formula  case  method  remark  result
a-Al2O3 with an OH site density of 7.2 sites/nm²  reaction C10H23OSi* + H* → C10H24OSi at a full inhibitor layer of (dimethylamino)dimethyl(octyl)silane (bound by SiMe2(nOct)(NMe2) + H* → SiC10H23* + C2H7N; 2.7 per nm²), 1.11 nm² surface unit cell  transition-state theory on ωB97M-V//r2SCAN+rVV10  r2SCAN+rVV10 missed its lab check on layers' densities and losses; crowded by its periodic images; one patch of a glass that a learned potential made; the loss may only thin the layer; the slab has a lower form  log10 of the net turnover frequency in s⁻¹ at 150 °C, neglecting competing reactions -3.4; log10 of the net turnover frequency in s⁻¹ at 250 °C, neglecting competing reactions 1.3; log10 of the net turnover frequency in s⁻¹ at 350 °C, neglecting competing reactions 4.5; log10 of the net turnover frequency in s⁻¹ at 450 °C, neglecting competing reactions 6.7
a-HfO2 with an OH site density of 6.7 sites/nm²  reaction O-H* + Hf(MeCp)2Me(OMe) → O-Hf(MeCp)2Me* + MeOH (Hf(MeCp)2Me(OMe) = methoxo(methyl)bis(methylcyclopentadienyl)hafnium) at a full inhibitor layer of butylphosphonic acid (bound by BuPO3H2 + OH* → PC4H10O3* + H2O; 3.3 per nm²), less one molecule per cell,, 1.19 nm² surface unit cell, gas-phase pressure of 10 Pa  transition-state theory on ωB97M-V//r2SCAN+rVV10  not checked against measurements; a product has no bond to the surface, and might desorb; from a constrained structure, not a true saddle; one patch of a glass that a learned potential made; with estimated vibrations  log10 of the net turnover frequency in s⁻¹ at 150 °C, neglecting competing reactions -1.4; log10 of the net turnover frequency in s⁻¹ at 250 °C, neglecting competing reactions -1.6; log10 of the net turnover frequency in s⁻¹ at 350 °C, neglecting competing reactions -2.0